Simulation summary

ZrCuSn (P63mc), +1.5% biaxial strain parallel to (0001), zero out-of-plane strain by r2SCAN → electronic density of states near the Fermi level (within about 0.2 eV) 0.331 states/eV per atom, elastic strain energy 7.312 meV atom⁻¹, average in-plane stress (σ_xx + σ_yy)/2 (tensile > 0) 4.046 GPa
ScZr4Sn (Cmmm) by r2SCAN → electronic density of states near the Fermi level (within about 0.2 eV) 1.057 states/eV per atom
Ti2PdAl3 (R-3m) by HSE06 → electronic density of states near the Fermi level (within about 0.2 eV) 0.344 states/eV per atom, spin polarization near the Fermi level -11.36 %, largest on-site spin moment 1.098 μ_B
Heusler-type trimanganese silicide by MN15-L → electronic density of states near the Fermi level (within about 0.2 eV) 0.859 states/eV per atom, Fermi velocity averaged over the Fermi surface 3.184 10⁵ m/s, spin polarization near the Fermi level -33.32 %, largest on-site spin moment 3.023 μ_B [experimental value: ordered moment = 2 μB (Heusler type, for Mn, Mn I site, approximate)]
Si3CSn2 (Imm2), ε_biax = -0.75% in the (100) plane by HSE06 → electronic density of states near the Fermi level (within about 0.2 eV) 0.051 states/eV per atom, elastic strain energy 1.457 meV atom⁻¹, average in-plane stress (σ_xx + σ_yy)/2 (tensile > 0) -1.571 GPa
TaWRu6 (P4/mmm) by AM05 → electronic density of states near the Fermi level (within about 0.2 eV) 1.033 states/eV per atom
BaYTe2 (R-3m) by LDA → electronic density of states near the Fermi level (within about 0.2 eV) 0.438 states/eV per atom, Fermi velocity averaged over the Fermi surface 5.924 10⁵ m/s
AuCu (P-6m2) by r2SCAN → electronic density of states near the Fermi level (within about 0.2 eV) 0.284 states/eV per atom, Fermi velocity averaged over the Fermi surface 11.82 10⁵ m/s
Ge3N2 (R-3m) by r2SCAN → electronic density of states near the Fermi level (within about 0.2 eV) 0.215 states/eV per atom
ordered AgSn0.5Ge0.5Te2 (Fmm2) by r2SCAN+D3(BJ) → electronic density of states near the Fermi level (within about 0.2 eV) 0.063 states/eV per atom
Nb4Rh (R-3m) by HSE12s → electronic density of states near the Fermi level (within about 0.2 eV) 0.624 states/eV per atom
YVN2 (R-3m), same cell size and shape as YTaN2 by optB88-vdW → electronic density of states near the Fermi level (within about 0.2 eV) 0.598 states/eV per atom, Fermi velocity averaged over the Fermi surface 2.487 10⁵ m/s
WHfS4 (P-6m2), same cell size and shape as WMoS4 by r2SCAN → electronic density of states near the Fermi level (within about 0.2 eV) 0.132 states/eV per atom
Ga3NAs2 (P3m1) by PBEsol → electronic density of states near the Fermi level (within about 0.2 eV) 0.098 states/eV per atom, free-carrier plasma energy averaged over all directions 1.646 eV, bare in-plane plasma frequency ω_p,ab 1.823 eV, unscreened plasma frequency along c 1.219 eV, direction-averaged ρλ 83.34 10⁻¹⁶ Ω m², ab-plane ρ × λ 69.94 10⁻¹⁶ Ω m²
Ba2Ni2In (R-3m), pressure: 4 GPa by r2SCAN → electronic density of states near the Fermi level (within about 0.2 eV) 1.069 states/eV per atom
MgTaPt2 (Pmm2) by MS2 → electronic density of states near the Fermi level (within about 0.2 eV) 0.535 states/eV per atom, Fermi velocity averaged over the Fermi surface 5.215 10⁵ m/s
RhPt2NiAl4 (Cmmm) by r2SCAN → electronic density of states near the Fermi level (within about 0.2 eV) 0.389 states/eV per atom
beta-magnesium silver antimonide by HSE06 → electronic density of states near the Fermi level (within about 0.2 eV) 0.103 states/eV per atom
TaWMo2As4 (Pmm2), same cell size and shape as TaWMo2P4 by AM05 → electronic density of states near the Fermi level (within about 0.2 eV) 0.453 states/eV per atom
Rh (P63/mmc) by r2SCAN+SOC → electronic density of states near the Fermi level (within about 0.2 eV) 1.433 states/eV per atom, Fermi velocity averaged over the Fermi surface 4.189 10⁵ m/s
Nb3Cu2Al (P4/mmm) by LDA → electronic density of states near the Fermi level (within about 0.2 eV) 0.628 states/eV per atom
HfGe2 (hafnium digermanide) (Fddd) by HSE06 → electronic density of states near the Fermi level (within about 0.2 eV) 0.275 states/eV per atom
MoAl2 (P2/m), same cell size and shape as TiAl2 by HSE06 → electronic density of states near the Fermi level (within about 0.2 eV) 0.568 states/eV per atom
VSb2 (vanadium diantimonide) (I4/mcm) by PBEsol → electronic density of states near the Fermi level (within about 0.2 eV) 0.837 states/eV per atom